{"compound": "CuZnBr3", "space_group": "No. 21", "method": "r2SCAN+rVV10", "formation energy [eV per atom]": -0.73}
{"compound": "ZrRh2Te", "space_group": "No. 129", "method": "DFT-PBE", "magnetic moment per atom [Bohr magnetons per atom]": 0.00}
{"compound": "Ni4AuIn", "space_group": "No. 216", "method": "DFT-PBE", "formation energy [eV per atom]": 0.00}
{"compound": "CoPt4CuAl2", "space_group": "No. 38", "method": "DFT-r2SCAN", "density [g cm⁻³]": 14.41, "ΔE vs. competing phases [meV atom⁻¹]": 13, "cohesive energy (E_coh) [eV per atom]": 5.52, "electronic density of states at the Fermi level N(E_F) [per eV per atom]": 0.31}